Computed values

GGA-PBEsol gives Fe$_{2}$MgMnN (P4/mmm) (+2% (001) biaxial strain) a magnetic moment of 0.86 μB per atom.
SCAN predicts that calcite-type CNiO$_{3}$ (+1% [1-100] uniaxial strain) (remark: not the ground state) has a magnetic moment of 0.40 μB per atom.
HSE gives Ta2MoO6 (P-31m) a magnetic moment of 0.44 μB per atom.
PBEsol+SOC gives SSe$_{5}$Sn$_{2}$V (Cm) a magnetic moment of 0.11 μB per atom.
mBEEF predicts that NpSe$_{2}$ (P4/nmm) has a magnetic moment of 1.29 μB per atom.
r2SCAN+D3(BJ) gives F$_{6}$MgV (C2/m) (+1% (100) biaxial strain) a magnetic moment of 0.12 μB per atom.
MS-PBEl predicts that CrPtRh$_{6}$ (P4/mmm) has a magnetic moment of 0.12 μB per atom.
GGA-PBEsol predicts that Au$_{4}$CoRu$_{4}$ (I4/mmm) (-1.2% (100) biaxial strain) has a magnetic moment of 0.35 μB per atom.
r²SCAN predicts that Co$_{2}$FeIn$_{2}$Ir$_{2}$Mn (P-4m2) (P-4m2 ordering, 67% unlike pairs) has a magnetic moment of 1.23 μB per atom.
optPBE-vdW gives In$_{3}$MnNi$_{2}$ (P4/mmm) (P = 6 GPa) a magnetic moment of 0.00 μB per atom.
GGA-PBEsol gives NpSi$_{2}$ (C2/c) (+3% (010) biaxial strain) a magnetic moment of 0.00 μB per atom.
rMS-RPBEl gives In$_{3}$Tm (Pm-3m) a magnetic moment of 0.36 μB per atom.
GGA-PBEsol predicts that MgO$_{6}$V$_{2}$Zr (R3) (antiferromagnetic order between adjacent (0001) planes) has a magnetic moment of 0.01 μB per atom.
PBEsol+SOC predicts that Co$_{3}$Mn$_{2}$Si (P6$_{3}$/mmc) has a magnetic moment of 1.73 μB per atom.
HSE predicts that MnN$_{2}$Se$_{2}$ (P-3m1) (+1.5% (0001) biaxial strain) has a magnetic moment of 0.60 μB per atom.
DFT-LDA predicts that CoF$_{6}$Na$_{2}$ (Fm-3m) has a magnetic moment of 0.11 μB per atom.